m-ZrO2(-111) fluorinated to 18.0 F per nm², reaction Zr(C2H5)2* + 2 F* → Zr vacancy + ZrF2(C2H5)2(g) at a top Zr atom (originally bonded to already come out onto the surface, 6.4 Å from its site, and has 6 F), with surface reconstruction, 1.33 nm² surface cell
functional: RPBE//r2SCAN+rVV10
remark: not checked against measurements; the surface has many rebuilt forms, and lower ones may exist; the surface is metastable, as it has a lower form
desorption energy of the etch product: -0.14 eV

In-Ga-Zn oxide (amorphous, 3:1:2 metal atomic ratio), O atom (bonded to 2 In and 1 Ga; 2.71 Å from the defect) at an O vacancy holding two H (charge 0; as two H on metals; the missing O was bonded to 2 In and 1 Ga; nearest metals In at 1.8 Å, Ga at 2.1 Å, In at 2.4 Å, Ga at 3.1 Å and Zn at 3.4 Å)
functional: DFT-r2SCAN
remark: such values missed their lab check; a learned potential made the glass; includes a lasting rearrangement of the glass
quadrupole coupling C_Q of ¹⁷O: 5.50 MHz
field-gradient asymmetry η: 0.25

the reaction CH2CH(CH)O* → CH2CH(C)O* + H* on Mo(111)
functional: rev-vdW-DF2
remark: this method missed its lab check
activation barrier from the adsorbed reactant: 0.24 eV

a-InGaZnO4 obtained at a quenching rate of 270 K ps⁻¹, O atom (bonded to 1 In, 1 Ga and 2 Zn; 3.22 Å from the defect) at an O vacancy (charge 0; the missing O was bonded to 1 In and 2 Zn; nearest metals Zn at 1.7 Å, Zn at 1.7 Å, In at 2.5 Å, Ga at 3.6 Å and Zn at 3.6 Å)
functional: DFT-r2SCAN
remark: not checked against measurements; a learned potential made the glass; with the core hole its sign may differ
initial-state O 1s binding-energy shift (relative to its element's mean in the defect-free film): 0.39 eV
initial-state O 1s binding-energy shift (relative to the same atom without the defect): 0.06 eV

gas-phase reaction MoH2Cp2 + Si(NH2)3 → MoHCp2 + SiH(NH2)3, second reactant: a molecular model of a K centre, which is a threefold Si with an unpaired electron; surface modeled: silicon nitride
functional: transition-state theory with Eckart tunneling on ωB97M-V//ωB97X-D3(BJ)
remark: not checked against measurements; overstated, as the saddle lies below the reactants
log10 of the reaction probability per collision (100 °C, high-pressure limit): 0.0
log10 of the reaction probability per collision (200 °C, high-pressure limit): -0.1
log10 of the reaction probability per collision (300 °C, high-pressure limit): -0.6
log10 of the reaction probability per collision (400 °C, high-pressure limit): -1.3

indium vacancy with incorporated hydrogen near the interface between amorphous HfO2 and the amorphous In2O3 beneath it, distance from interface 1 into the amorphous In2O3: 3.0 Å
functional: DFT-HSE06
remark: one site in one model; a broken-symmetry spin state; its depth differs with its charge; this method missed its lab check
isotropic O-17 hyperfine coupling of the atom with the most spin (charge state +3): -75.2 MHz

a free-standing (-111) film of 5 cation layers cut from monoclinic (P21/c) ZrO2, with 4 × (O replaced by 2 F) on each face per 44 Å² cell
functional: r2SCAN+rVV10
remark: not checked against measurements
surface stress along the cell's 6.76 Å edge (positive if tensile): -0.02 N/m
surface stress perpendicular to the cell's 6.76 Å edge (positive if tensile): -1.08 N/m
magnitude of the shear surface stress along the cell's 6.76 Å edge: 0.54 N/m

CHOH(ads) on Ru(0001) precovered with cyclopentadienyl (Cp) groups at 1.9 per nm², lateral cell area: 1.59 nm²
functional: rev-vdW-DF2
remark: an adsorbed state may be short-lived
shortest bond from adsorbate C to surface Ru: 2.06 Å
shortest bond from adsorbate O to surface Ru: 2.24 Å
C-H bond length within the adsorbate: 1.11 Å
C-O bond length within the adsorbate: 1.49 Å
O-H bond length within the adsorbate: 0.98 Å

amorphous Si3N4 with 4.3×10¹⁴ cm⁻² NH2 and 4.3×10¹⁴ cm⁻² NH, reaction N-H* + Ru(EtCp)2 → N-Ru(EtCp)* + EtCpH (Ru(EtCp)2 = bis(ethylcyclopentadienyl)ruthenium) at a full inhibitor layer of methanesulfonic acid (bound by MeSO3H + NH2* → CH3SO3* + NH3; 3.4 per nm²), less one molecule per cell,, slab cell with a surface area of 1.16 nm²
functional: optB88-vdW//r2SCAN+rVV10
remark: not checked against measurements; a spectator ligand has slipped on or left its metal; an unconfirmed saddle; its edge-sharing tetrahedra may be unusually reactive; one patch of a glass that a learned potential made; the slab has a lower form
transition-state energy (relative to the separated reactants): 2.12 eV
activation barrier (from the adsorbed state): 3.24 eV
shift of the transition-state energy by the inhibitor (inhibited less uninhibited surface, each at its best site): 0.82 eV

TiN(111) with a mixed O/OH termination (O:OH = 2:1) filling all sites of the next N layer, N atom (in H5N2, which has no bond to the surface; bonded to 2 H and N; donating an H bond to O) of reacted N2H4 (turned into H5N2 (with H from the slab, with no bond to the surface)), surface coverage 1.08 nm⁻²
functional: r2SCAN ΔSCF on r2SCAN+rVV10 geometries
remark: its lab check passed, but had no case like this; an idealized termination; other products may be lower
initial-state part of the N 1s shift (relative to the substrate's own line): 1.71 eV

Si0.5Ge0.5(100)-(2×1), with one F on each dimer atom, etch step (*Si)SiF3 + HF(g) → *SiH + SiF4(g) (HF breaking the last Si-Si back bond; once the site has reacted with 2 F2), at the Si that starts bonded to F at 1.56, F at 1.58, F at 1.59 and Si at 2.34 Å, whose 2.34 Å bond breaks, 1.22 nm² cell
functional: r2SCAN+rVV10
remark: its k-points omit Γ, so the gap may be too wide; may include the relief of strain in an etched pit; one random arrangement of the alloy; other bonds change too
highest occupied level of the slab (after the step, with any gaseous product gone, relative to vacuum): -7.09 eV
lowest unoccupied level of the slab (after the step, with any gaseous product gone, relative to vacuum): -5.45 eV

gas-phase dissociative ionization e⁻ + HfCl4(thf) → HfCl3(thf)⁺ + Cl + 2 e⁻, thf: tetrahydrofuran
functional: ωB97M-V//ωB97X-D3(BJ)
remark: not checked against measurements
thermochemical threshold energy at 0 K: 10.53 eV